Crystal & Space group & Theory & E_f [eV/atom] & lab value \\
\hline
CeThO4 & #123 & r2SCAN+D4 & -4.00 & - \\
Na3PbF6 & R3 & rev-vdW-DF2 & -2.54 & - \\
NbRh6Si4 & #187 & r²SCAN & -0.77 & - \\
Li2ZnGeO4 (lithium zinc germanate) & #31 & r2SCAN+rVV10 & -2.08 & - \\
LiLuO2 & #113 & r²SCAN & -3.15 & - \\
Na2Sr2PbO5 & #12 & r²SCAN & -2.04 & - \\
Li2AgBi & #225 & r²SCAN & -0.36 & - \\
OsAsP & #10 & r²SCAN & -0.40 & - \\
NaSrMoN3 & #9 & BEEF-vdW & -0.68 & - \\
KTi2N3 & P-3m1 & GGA-PBEsol & -1.31 & - \\
Li2Ge2S5 & #36 & r²SCAN & -0.81 & - \\
Sr2Pd & I4/mmm & GGA-PBE & -0.40 & - \\
YRh3H & #221 & r²SCAN & -0.52 & - \\
PaIrGa2 & #63 & r²SCAN & -0.71 & - \\
LiMg3S3Cl & #123 & r²SCAN & -1.76 & - \\
zinc-blende indium phosphide & #216 & HSE & -0.34 & formation enthalpy -88.7 kJ/mol, or -0.46 eV/atom (298 K) \\
CsSnVO4 & P3m1 & r2SCAN+rVV10 & -2.24 & - \\
YAlSiTe & #156 & r²SCAN & -0.78 & - \\
BPS4 (boron thiophosphate) & #23 & HSE06+D3 & -0.35 & - \\
CsLiCrO4 (cesium lithium chromate) & #216 & r²SCAN & -2.17 & - \\
Hg2AsP2Br & #15 & r2SCAN+rVV10 & -0.20 & - \\
Mg(BF4)2 & P1 & r2SCAN+rVV10 & -3.30 & - \\
Tl2CdSnSe4 & I-42m & r2SCAN+rVV10 & -0.56 & - \\
NaTiO(PO4) & Cc & r²SCAN & -2.81 & - \\